Calculated properties

* PI5 (space group #129): r2SCAN+D4 (remark: doubtful) average DOS within approximately ±0.4 eV of the Fermi level 0.661 states/eV per atom
* VW5N6 (space group #156): DFT (PBEsol) average DOS within approximately ±0.4 eV of the Fermi level 0.689 states/eV per atom
* Co2La2Mg (space group #65), NSP calculation: SCAN+rVV10 average DOS within approximately ±0.4 eV of the Fermi level 1.110 states/eV per atom
* ordered Hf0.75Zr0.25Fe (space group #123): DFT (r2SCAN) average DOS within approximately ±0.4 eV of the Fermi level 0.438 states/eV per atom
* Co8MoNb2Ta (space group #156), at 2.5 GPa: DFT (PBEsol) average DOS within approximately ±0.4 eV of the Fermi level 1.480 states/eV per atom, spin polarization ratio near the Fermi energy -3.83 %, maximum local spin moment 0.358 μB
* Pb6Ir7Y4 (space group #229): DFT (PBEsol) average DOS within approximately ±0.4 eV of the Fermi level 0.407 states/eV per atom, GH 73.19 GPa, polycrystalline Young's modulus (Hill) 187.6 GPa, elastic stiffness constant C11 244.8 GPa, elastic stiffness constant C12 92.00 GPa, elastic stiffness constant C44 71.11 GPa
* LuB12 (space group #225): LDA+SOC average DOS within approximately ±0.4 eV of the Fermi level 0.074 states/eV per atom
* Bi2Ni2Pd2Zr3Sb2 (space group #6): DFT (PBEsol) average DOS within approximately ±0.4 eV of the Fermi level 0.485 states/eV per atom
* NiCo8Pd2 (space group #12): DFT (PBEsol) average DOS within approximately ±0.4 eV of the Fermi level 1.046 states/eV per atom, spin polarization ratio near the Fermi energy -64.84 %, maximum local spin moment 1.772 μB
* Nb4W2Si3Ge (space group Imma): DFT (PBEsol) average DOS within approximately ±0.4 eV of the Fermi level 0.597 states/eV per atom, energy relative to the Amm2 ordering 2.254 meV per atom
* WNbTa6C4N4 (space group #42), uniaxially strained by +1% along [010]: HSE12 average DOS within approximately ±0.4 eV of the Fermi level 0.312 states/eV per atom
* Fe2Ru9Cu (space group P4/mmm): DFT (r2SCAN) (remark: doubtful) average DOS within approximately ±0.4 eV of the Fermi level 1.011 states/eV per atom, spin polarization ratio near the Fermi energy -4.56 %, maximum local spin moment 2.711 μB
* NbW (space group Cmmm): MS2 average DOS within approximately ±0.4 eV of the Fermi level 0.724 states/eV per atom
* Co4HfGe6 (space group #121), uniaxially strained by -0.5% along [110]: DFT (r2SCAN) average DOS within approximately ±0.4 eV of the Fermi level 0.481 states/eV per atom, total energy per atom referenced to zero strain 0.120 meV per atom, axial stress under uniaxial loading (tensile positive) -0.468 GPa
* CoRuCu16 (space group C2/m): hybrid DFT (HSE06) average DOS within approximately ±0.4 eV of the Fermi level 0.267 states/eV per atom, spin polarization ratio near the Fermi energy -13.58 %, maximum local spin moment 1.948 μB
* Mn2BaAs2O (space group #123), ferromagnetic alignment: DFT (PBEsol) average DOS within approximately ±0.4 eV of the Fermi level 0.572 states/eV per atom, spin polarization ratio near the Fermi energy -30.23 %, maximum local spin moment 3.068 μB